Within r2SCAN, rhombohedral Ba<sub>3</sub>PbAlF<sub>5</sub> (R-3m, no. 166) is found to have a formation energy per atom of -3.17 eV atom⁻¹.